- Sc2NO (110) in C2/c, #15, 9.5 Å film: PBEsol WF 3.30 eV
- RuCu5 in C2/m, #12: r2SCAN average volume per atom 11.9 Å^3/atom
- CsKNaP in P-3m1, (10-10) surface, 13.5 Å film: r2SCAN surface energy 0.43 J/m2
- SrRhGa3 in I4mm, #107, neutral V(Ga) defect (5-fold site), 25-atom cell, from the pure elements: rMS-RPBEl (remark: doubtful: it includes the strain energy of another functional's geometry) E_form 1.53 eV
- NaLiTe in P-62m, #189: r2SCAN ΔEf -1.15 eV/atom
- Ba2SrCl6 in P-62m, #189: HSE06 ΔEf -2.72 eV/atom
- Zn2InAl2, (100) surface slab, about 10 Å thick (on the ordered crystal's own axes): HISS computed bandgap energy 0.00 eV
- CaMg5Y4 in P4/mmm, #123, neutral Y(Mg) defect (site 1 of 3), 40-atom cell: HSE06 density of states N(E) averaged over approximately EF ± 0.4 eV 0.805 states/eV per atom